Calculated properties

Formula  Space group  Case  Theory  Remark  Result
ZrTiO4  Pmn21  (100) surface, 7.8 Å film  HSE03  -  ionization energy 8.26 eV
ZrCuSiAs  P4/nmm  (100) surface, 5.5 Å film  DFT (PBE)  doubtful: it includes the strain energy of another functional's geometry  specific surface energy 1.65 J/m2